Calculated properties

rhombohedral WTaCSi (R3m, #160); r²SCAN; theoretical electronic band gap 0.0 eV
BeZnSn2As4 (I-42m); HLE17; strong-absorption onset (α = 10 μm⁻¹) 1.674 eV; optical reflectivity at a wavelength of 589 nm 40.70 %; n at 589 nm 3.900; optical constant k at λ = 589 nm 1.515; n at 193 nm 1.327; optical constant k at λ = 193 nm 2.350
CaBNO5 (P3121); r²SCAN; cell volume per atom 10 Å³/atom
CrCo5 (P-62m); PET-OMat-S (machine-learned potential); minimum optical phonon frequency ω_min at the Γ point (imaginary modes negative) 185.4 cm⁻¹
In3GaTeSe3 (Pm), Pm order with 39% unlike pairs; PET-OMAD-S+D3(BJ) (machine-learned potential); heat of formation -0.4 eV/atom
Ta8Ru3Zn (P4/mmm); GGA-PBEsol; cell volume per atom 16 Å³/atom
rhombohedral Al4ZnAs4Te (R3m, #160); GGA-PBEsol; θD from the mean sound velocity 336.2 K
TiPt2S2Se4 (P-3m1); MS0; theoretical electronic band gap 0.0 eV
orthorhombic W2MoHfSi4 (Pmmm, #47); rMS-RPBEl; D(E) averaged from about 0.2 eV below to about 0.2 eV above EF 0.574 states/eV per atom
trigonal Zr2SnTe3Se3 (P3m1, #156); HSE06+D3(BJ); theoretical electronic band gap 0.0 eV
rhombohedral GeHfO3 (R3m, #160); QSGW; theoretical electronic band gap 6.0 eV
monoclinic Cd2SrK2Te4 (C2/m, #12), -2.4% (010) biaxial strain; GGA-PBEsol; E_strained − E_unstrained 5.421 meV/atom; direction-averaged in-plane stress σip (positive for tension) -0.978 GPa
Ti2MnPt2CuIn2 (P-4m2), on the lattice of Ti2MnPt2CuAl2; HSE; D(E) averaged from about 0.2 eV below to about 0.2 eV above EF 0.133 states/eV per atom
monoclinic In2CaSiO6 (Cc, #9), -3.6% (001) biaxial strain; EV93 (remark: doubtful); harmonic mean of the directional hole effective masses 2.236 mₑ
trigonal AlRe8Ti3 (P3m1, #156), at the lattice parameters of Ti3Mn8Al; GGA-PBEsol; D(E) averaged from about 0.4 eV below to about 0.4 eV above EF 0.669 states/eV per atom
monoclinic Al3Cu2CoNbScLi (Pm, #6); PET-OMat-S (machine-learned potential); heat of formation -0.3 eV/atom
Sc6ZrTi (Pmm2); GGA-PBEsol; net spin moment 0.2 μB/atom
hexagonal MoBaSe3 (P6_3/mmc, #194), at a pressure of 4 GPa; MACE-MPA-0 (machine-learned potential); cell volume per atom 24 Å³/atom
monoclinic Al4PAsBiSb (Pm, #6); PET-MAD-S 1.6 (machine-learned potential) (remark: without LO-TO splitting); highest optical phonon frequency at Γ 409 cm⁻¹
L12 Al3Ti (Pm-3m, #221), uniaxially strained by -3% along [110]; mBEEF; D(E) averaged from about 0.2 eV below to about 0.2 eV above EF 0.537 states/eV per atom; mean carrier speed at the Fermi energy 5.317 10⁵ m/s; E_strained − E_unstrained 10.76 meV/atom; tension-positive uniaxial stress -6.598 GPa
NaRhF6 (R-3); mBEEF (remark: doubtful: it includes the strain energy of another functional's geometry); heat of formation -2.0 eV/atom
NiSi2 (Fm-3m); r²SCAN; D(E) averaged from about 0.2 eV below to about 0.2 eV above EF 0.274 states/eV per atom; mean carrier speed at the Fermi energy 6.757 10⁵ m/s; G_VRH 58.90 GPa; Hill-averaged Young's modulus 157.6 GPa; second-order elastic constant C11 205.2 GPa; second-order elastic constant C12 140.9 GPa
tetragonal Al4Co5Fe (P4/mmm, #123), at a pressure of 20 GPa; r²SCAN; cell volume per atom 10 Å³/atom
tetragonal Pd5MnSb (P4/mmm, #123); GGA-PBEsol (remark: without LO-TO splitting); highest optical phonon frequency at Γ 227 cm⁻¹